Calculated properties

Compound  System  Functional  Remark  log10 of the net rate per site in s⁻¹ at 150 °C, ignoring competing reactions  log10 of the net rate per site in s⁻¹ at 250 °C, ignoring competing reactions  log10 of the net rate per site in s⁻¹ at 350 °C, ignoring competing reactions
amorphous SiO2 with 4.1 OH per 100 Å² of surface  reaction O-H* + Ru(chd)(CO)3 → O-Ru(CO)3(chd·H)* (Ru(chd)(CO)3 = tricarbonyl(1,3-cyclohexadiene)ruthenium) at a full inhibitor layer of bis(dimethylamino)dimethylsilane (bound by SiMe2(NMe2)2 + H* → SiC4H12N* + C2H7N; 2.1 per nm²), less one molecule per cell,, 1.45 nm² cell, gas at 10 Pa  transition-state theory on HSE06-D3(BJ)//r²SCAN+rVV10  not checked against measurements; an unconfirmed saddle; one patch of a glass that a learned potential made; the product can fall back, so it assumes a further step that takes 1 s; the reference layer relaxed to a lower form; the slab has a lower form; with estimated vibrations  -15.7  -15.6  -15.6
non-crystalline Si3N4 with 4.3 surface NH2 and 4.3 surface NH per square nanometer  reaction [C2H3O2]* + MoO2(acac)2 → acac* + [C2H3O2]MoO2(acac) (MoO2(acac)2 = bis(acetylacetonato)dioxomolybdenum) at a full inhibitor layer of acetic acid (bound by AcOH + NH2* → C2H3O2* + NH3; 4.3 per nm²), less one molecule per cell,, 1.16 nm² cell, gas at 10 Pa  transition-state theory on rev-vdW-DF2//r²SCAN+rVV10  not checked against measurements; a higher saddle may lie on the way; a structure isn't fully relaxed; crowded by its periodic images; from a constrained structure, not a true saddle; its edge-sharing tetrahedra may be unusually reactive; one patch of a glass that a learned potential made; the slab has a lower form; with estimated vibrations  -33.6  -27.9  -24.1